Compound, Symmetry, Case, Theory, Remark, Lowest stable charge [e]
Zn4SeS3, P-43m, "C on Se's site, an ordered alloy", HSE06 hybrid DFT, a further charge may be stable, -2
rhombohedral Bi2Se3, R-3m, interstitial Pd, HSE06 hybrid DFT, a lower state may be missing; a further charge may be stable; this method missed its lab check, 0.00
Dy2O3, Ia-3, interstitial Pt, DD-RSH-CAM, a further charge may be stable; a lower state may be missing; a charge may not be stable; this method missed its lab check, -3
stibnite antimony sulfide, -, As_i, HSE06 hybrid DFT, a lower state may be missing; this method missed its lab check, -3
Al7BN8, Cm, "Fe_i, ordered alloy", HSE06 hybrid DFT, a lower state may be missing; a charge may not be stable; the carriers may be the host's own; this method missed its lab check, -3
1T-HfS2, P-3m1, Cu on Hf's site, HSE06 hybrid DFT, a charge may not be stable; a lower state may be missing; a further charge may be stable; this method missed its lab check, -3
rhombohedral yttrium oxyfluoride, R-3m, Se_O, r²SCAN with HSE06 band edges, a further charge may be stable; a charge may not be stable; the carriers may be the host's own, -4
ferroelectric lithium niobate, R3c, Ag_i, DD-RSH-CAM, a further charge may be stable; a lower state may be missing; the guest may have taken a host atom's site; this method missed its lab check, -1
zircon (ZrSiO4), -, Ni_Si, r²SCAN with HSE06 band edges, the carriers may be the host's own; a charge may not be stable; this method missed its lab check, -3
rutile magnesium fluoride, P42/mnm, Br_F, HSE06 hybrid DFT, -, 0.00
2H-molybdenum disulphide, P63/mmc, Co_i, HSE06 hybrid DFT, a lower state may be missing; this method missed its lab check, 0.00
ordered In0.25Al0.75As, P-43m, "Ir_Al, ordered alloy", HSE06 hybrid DFT, -, -2